Computed values

r2SCAN predicts that SnZnNi6 (P-6m2) has a volumetric mass density of 9.40 g cm⁻³ and a DOS(E_F) of 0.97 per eV per atom.
r2SCAN predicts that AuYbAs (P6_3mc) (spin-unpolarized) has a volumetric mass density of 11.40 g cm⁻³, a cohesive energy E_c of 3.75 eV/atom and a DOS(E_F) of 0.12 per eV per atom.
r2SCAN gives Co12Mg2P7 (P-6) a volumetric mass density of 6.85 g cm⁻³, a formation energy ΔE_cp relative to the most competing phases of -29 meV atom⁻¹, a cohesive energy E_c of 4.52 eV/atom and a DOS(E_F) of 0.42 per eV per atom.
PBE gives GdBaAgTe3 (Cmcm) a volumetric mass density of 6.52 g cm⁻³ and a cohesive energy E_c of 3.85 eV/atom.
PBE gives V2TiSi (P4_2/mmc) a volumetric mass density of 5.36 g cm⁻³, a formation energy ΔE_cp relative to the most competing phases of 94 meV atom⁻¹, a cohesive energy E_c of 5.56 eV/atom and a DOS(E_F) of 1.67 per eV per atom.
r2SCAN+U+rVV10 predicts that MnFeO(PO4) (C2/c) has a volumetric mass density of 4.05 g cm⁻³.
r2SCAN predicts that Co3Mn2MoAs3 (Imm2) has a volumetric mass density of 7.75 g cm⁻³, a formation energy ΔE_cp relative to the most competing phases of 46 meV atom⁻¹, a cohesive energy E_c of 4.12 eV/atom and a DOS(E_F) of 0.35 per eV per atom.
r2SCAN gives RhAgF6 (P-1) a volumetric mass density of 5.01 g cm⁻³, a formation energy ΔE_cp relative to the most competing phases of -64 meV atom⁻¹ and a cohesive energy E_c of 3.29 eV/atom.
r2SCAN+U gives FeLiF5 (C2/c) a volumetric mass density of 3.23 g cm⁻³ and a formation energy ΔE_cp relative to the most competing phases of 12 meV atom⁻¹.
r2SCAN+U gives NiZnF5 (C2/c) a volumetric mass density of 4.58 g cm⁻³.
r2SCAN predicts that InNbCo2 (Fm-3m) has a volumetric mass density of 9.34 g cm⁻³, a formation energy ΔE_cp relative to the most competing phases of -48 meV atom⁻¹, a cohesive energy E_c of 4.70 eV/atom and a DOS(E_F) of 0.21 per eV per atom.
In the lab, GeF2 (P212121) shows a cohesive energy of 4.19 eV per atom (heats of formation). In the lab, GeF2 (orthorhombic, P212121) shows a density of 3.64 g/cm³ (298 K). r2SCAN+rVV10 predicts that germanium difluoride (GeF2) (P2_13) has a volumetric mass density of 3.70 g cm⁻³, a formation energy ΔE_cp relative to the most competing phases of 178 meV atom⁻¹ and a cohesive energy E_c of 3.99 eV/atom.